| formula | symmetry | functional | volume [Å³ per atom] |
|---|---|---|---|
| Sr2ZnCuAs2 | P-6m2 | BLYP | 24.8 |
| CsRbLi4BiSb | Pmm2 | PET-OMat-S (machine-learned potential) | 32.2 |
| LiRh2In | Fm-3m | vdW-DF-cx | 14.9 |
| Na2SnSTe2 | P3m1 | LDA | 25.9 |
| MgZnGeO4 | Imma | r²SCAN | 10.2 |
| TaAl | Cmmm | r²SCAN+rVV10 | 16.5 |
| MgCu2SiSeTe3 | Cm | GGA-PBEsol | 25.8 |
| BaMgAsF | P4/nmm | r²SCAN | 23.2 |